Ta$_{2}$InS$_{4}$ (space group R$\bar{3}$m, #166); r²SCAN+rVV10; current spin polarization P (majority minus minority) 0.0 %; rms Fermi velocity 4.28 10⁵ m/s; smallest principal value of the plasma frequency tensor 0.74 eV; ρλ product 19.9 10⁻¹⁶ Ω m²; resistivity times electron mean free path along the axis where the product is smallest 13.6 10⁻¹⁶ Ω m²; ρ × λ (worst-case axis) 312.4 10⁻¹⁶ Ω m²
Ni$_{2}$ZrSi$_{2}$ (space group I4/mmm, #139); DFT (r2SCAN); current spin polarization P (majority minus minority) 0.0 %; smallest principal value of the plasma frequency tensor 4.69 eV; largest principal value of the plasma frequency tensor 6.51 eV; ρλ product 9.7 10⁻¹⁶ Ω m²; resistivity times electron mean free path along the axis where the product is smallest 7.2 10⁻¹⁶ Ω m²; ρ × λ (worst-case axis) 11.7 10⁻¹⁶ Ω m²